| Crystal | Symmetry | Case | Method | Remark | Vacuum work function [eV] |
|---|---|---|---|---|---|
| La3PSe2 | C2/m | (010) surface, 19.1 Å film | mBEEF | - | 2.52 |
| Au3SnBi3 | - | (10-11)-oriented film, ca. 14 Å thick, in the ordered crystal's own setting, outermost Bi sites occupied by Sb | hybrid DFT (HSE06) | - | 4.44 |
| rutile-type chromium dioxide(100) | - | slab thickness = 11.0 Å | MS2 | - | 6.56 |
| ScRu2Bi | - | (110)-oriented film, about 9 Å thick, with osmium in place of the outermost ruthenium | hybrid DFT (HSE06) | - | 4.09 |
| GaGe2Sb | I-42d | (110) surface, 6.3 Å film | hybrid DFT (HSE06) | doubtful | 4.77 |
| Ti5AlPb2(100) | I4/mcm | slab thickness = 10.6 Å | hybrid DFT (HSE06) | - | 4.37 |
| ZrGa2(010) | Cmmm | slab thickness = 6.4 Å | DFT (PBEsol) | doubtful | 4.08 |
| Ca2Cu2Ga(100) | Immm | slab thickness = 6.3 Å | DFT (LDA) | - | 2.71 |
| Ba2AuCu | - | (11-20) film, about 9 Å thick | vdW-DF-cx | - | 1.76 |
| Mn2Pt6Ni | Fmmm | (001) surface, 11.6 Å film | hybrid DFT (HSE06) | not the ground state; doubtful | 5.02 |
| Fe4RhPd4 | I4/mmm | (100) surface, 7.9 Å film | BLYP | - | 4.12 |
| Ti3Nb2Ru5(101) | P4/mmm | slab thickness = 9.0 Å | hybrid DFT (HSE06) | - | 3.83 |